At the r2SCAN on r2SCAN+rVV10 geometries level, an O atom (in C2H3O2; bonded to C, and to Hf of the surface) of reacted acetic acid (split into C2H3O2 (on Hf) and H (on O)) on hydroxylated monoclinic HfO2(-111), with 2.3 terminal OH, 2.3 bridging OH and 2.3 H2O per nm² (coverage 0.76 per nm²) (remark: other products may be lower) shows a Q_Bader of O (ground state) of -1.26 e, an atoms-in-molecules (AIM) charge on O with the core vacancy present and its charge counted of -0.74 e and a number of electrons gained by the adsorbate on core-hole formation from Bader analysis, which overestimates the charge transfer of 0.20. At the r2SCAN on r2SCAN+rVV10 geometries level, a surface O atom (bonded to Si, and to Zr of the adsorbate; 0.4 Å below the adsorbate-free surface's top heavy atom) beside the adsorbed product of the step Zr-O-H* + Hf(NMe2)4 → Zr-O-Hf(NMe2)3* + HNMe2 (earlier: ZrCl4 binds at O-H and loses Cl as HCl, then H2O replaces the grafted group's Cl with OH, releasing HCl (three times)) on α-cristobalite SiO2(101) with 4.9 single silanols per nm² (coverage 0.61 per nm²) (remark: the product may have lower forms) shows a Q_Bader of O (ground state) of -1.48 e and an atoms-in-molecules (AIM) charge on O with the core vacancy present and its charge counted of -0.85 e. At the r2SCAN level, a vacant oxygen site in sapphire (alumina) (charge 0) (remark: the vacancy's electrons may be shared out unevenly) shows an average Bader charge of 2 O atoms 3.8 Å from the defect center of -1.67 e and an average Bader charge of 2 Al atoms 4.2 Å from the defect center of 2.51 e.